Calculated properties

Q: What does HSE06 give for an O vacancy with added NH near the interface of Al2SiO5 on GaN(0001) (a-Al2SiO5/GaN(0001) Ga-face, interface 1, 0.8 Å into the a-Al2SiO5) (remark: one site in one model; not checked against measurements)?
A: The dissociation energy into the defect plus a free NH radical (positive if bound), charge +1 conserved is 3.78 eV, the dissociation energy into the defect plus a free NH radical (positive if bound), charge 0 conserved is 5.79 eV and the binding energy of NH (positive for bound) referenced to the free NH radical, E_F at the conduction-band minimum of GaN is 5.79 eV.